Calculated properties

With HSE06, we obtain for Lu replacing Nb (7-fold site) in Nb5Te4 (I4/m) (1-in-15 replacement) (remark: doubtful: the cells may differ in a second way, such as a distortion that only some of them made, so their differences needn't come from the stated change) a ΔE_sub of -1.23 eV. Calculations on PtAl4Si (R-3m) with PBEsol yield a bulk modulus of 105 GPa. With LDA, we obtain for a neutral vacancy on the Ba sublattice (site 1 of 2) in Ba2BiNbO6 (R3) (30-atom simulation cell, with respect to the elemental phases) (remark: doubtful: it includes the strain energy of another functional's geometry) a formation energy E_f of 7.40 eV. With HISS, we obtain for a thin (11-20)-oriented layer of MgYPt4Al2 (thickness ≈ 9 Å, indices referred to the ordered cell) a D(E) averaged from about 0.2 eV below to about 0.2 eV above EF of 0.335 states/eV per atom. In experiments on Ta2O5 (phase not stated), the band gap is 4.0 eV. Calculations on B-tantalum pentoxide with rMGGAC yield a calculated E_gap of 3.74 eV. Calculations on the (110) TiRuPtAl surface (P4mm) (8.9 Å thick) with r²SCAN+D3(BJ) yield a γ_surf of 2.12 J m-2. Calculations on Zn replacing Cu in sulvanite-type copper vanadium telluride (1-in-12 replacement) with r2SCAN yield a cell spin magnetic moment of 1 μ_B and a maximum local spin moment of 1.010 μ_B. With r²SCAN+SOC, we obtain for a neutral Ga-on-In antisite in In2GaBSb4 (Pmm2) (32-atom cell) a D(E) averaged from about 0.4 eV below to about 0.4 eV above EF of 0.061 states/eV per atom. Calculations on the (100) surface of CdZn4SSe4 (I-4m2) (6.0 Å film) with HSE06 yield a VBM depth below vacuum of 6.07 eV. With MACE-MPA-0 (machine-learned potential), we obtain for W replacing Pd in delta-Pd2Al3 (P-3m1) (1-in-18 replacement) a ΔE_sub of 2.86 eV. Calculations on a neutral P interstitial in AlPS4 (C2/m) (48-atom cell) with vdW-DF2 (remark: doubtful) yield a calculated max. energy gap near EF of 0.832 eV. With GAM, we obtain for neutral antisite Sb on the Fe sublattice in double perovskite Ca2FeSbO6 (40-atom simulation cell, with respect to the elemental phases) (remark: not the ground state; doubtful: it includes the strain energy of another functional's geometry) a formation energy E_f of 0.54 eV. With r2SCAN, we obtain for the (100) BeZn3S4 surface (I-42m) (7.8 Å thick) a γ_surf of 1.48 J m-2. With WC, we obtain for Bi replacing Sb in Hf6InSb (Pm-3) (1-in-4 replacement) (remark: doubtful: it includes the strain energy of another functional's geometry) a ΔE_sub of 0.80 eV. With r²SCAN+D3(BJ)-ATM+SOC, we obtain for the (10-10) Hf2CuZn6 surface (P-3m1) (9.2 Å thick) a D(E) averaged from about 0.2 eV below to about 0.2 eV above EF of 0.564 states/eV per atom. With optB88-vdW, we obtain for Ba2Al4Si3Ge (P-4m2) a D(E) averaged from about 0.4 eV below to about 0.4 eV above EF of 0.331 states/eV per atom. With PBEsol, we obtain for Cs2AuCuSe2 (C2/m) (remark: without LO-TO splitting) a highest optical phonon frequency at Γ of 314 cm^-1. With r²SCAN+D3(BJ)-ATM, we obtain for a neutral vacancy on the S sublattice (site 2 of 3) in Hf2S3Se (P2_1/m) (supercell of 24 atoms) (remark: doubtful: the moment doesn't fit the electron count, so bands are partly filled on this k-mesh) a calculated max. energy gap near EF of 0.342 eV and a calculated occupied-unoccupied gap of 0.000 eV. Calculations on the (110) TiNb2Mo surface (F-43m) (4.5 Å thick) with LDA (remark: doubtful: it includes the strain energy of another functional's geometry) yield a γ_surf of 2.42 J m-2. Calculations on the (010) La3Rh2In3 surface (C2/m) (4.8 Å thick) with HSE06 yield an electron work function of 3.11 eV. With mBEEF, we obtain for chalcopyrite MgGeSb2 (remark: doubtful: it includes the strain energy of another functional's geometry) a heat of formation of -0.12 eV per atom. Calculations on a neutral Zn-on-Cu antisite in MnCu4ZnAl2 (P4/mmm) (32-atom cell) with r2SCAN yield a D(E) averaged from about 0.4 eV below to about 0.4 eV above EF of 0.310 states/eV per atom, a spin polarisation near the Fermi level of -20.36 %, a cell spin magnetic moment of 14.48 μ_B and a maximum local spin moment of 3.673 μ_B. Calculations on the (10-11) W4Ni9 surface (R-3m) (3.9 Å thick) with PET-OMat-S (machine-learned potential) yield a γ_surf of 2.52 J m-2. With PBEsol, we obtain for TiV3B4 (Cm) (remark: doubtful: it relaxed to a cell whose proportions differ from the given one's by over 8%) a D(E) averaged from about 0.4 eV below to about 0.4 eV above EF of 0.343 states/eV per atom and a mixing energy relative to VB and TiB in the Cmcm structure of 1.340 meV atom⁻¹.